Computed values

We ran HSE12 on a neutral tellurium antisite on the arsenic site in rhombohedral La2AsTe (space group #166) (supercell size: 28 atoms) and found that its N(E) within ~0.4 eV of E_F is 0.320 states/eV per atom.
When neutral hydrogen at an interstitial site in rhombohedral La8As3PS4 (space group #166) (supercell size: 32 atoms) is calculated with hybrid DFT (HSE06), the N(E) within ~0.4 eV of E_F is 0.290 states/eV per atom.
We ran HSEsol on tetragonal Ag6GaSn (space group #123) (remark: doubtful) and found that its N(E) within ~0.4 eV of E_F is 0.239 states/eV per atom.
We ran r²SCAN+D3(BJ) on C substituting for Se (site 1 of 4) in TaSe2 (space group P-6m2) (1 in 32) (remark: doubtful: the cells may differ in a second way, such as a distortion that only some of them made, so their differences needn't come from the stated change) and found that its N(E) within ~0.4 eV of E_F is 0.522 states/eV per atom.
We ran OFR2 on a substitutional germanium atom in gold (on 1 of 27 sublattice sites) (remark: doubtful) and found that its N(E) within ~0.4 eV of E_F is 0.278 states/eV per atom.
When a bromine atom occupying a sulfur lattice site (next to 1 Hf and 2 Zr) in a sheet of HfZrTaS6 (on 1 of 18 sublattice sites) is calculated with hybrid DFT (HSE06) (remark: doubtful: the cells may differ in a second way, such as a distortion that only some of them made, so their differences needn't come from the stated change), the N(E) within ~0.4 eV of E_F is 0.211 states/eV per atom.
When a magnesium atom occupying a zinc lattice site in antiperovskite Ni3ZnC (on 1 of 8 sublattice sites) is calculated with r²SCAN+SOC, the N(E) within ~0.4 eV of E_F is 0.604 states/eV per atom.
When a cobalt atom occupying a nickel lattice site in orthorhombic YNiIn2 (space group #63) (on 1 of 8 sublattice sites) is calculated with DFT (PBEsol), the N(E) within ~0.4 eV of E_F is 0.524 states/eV per atom.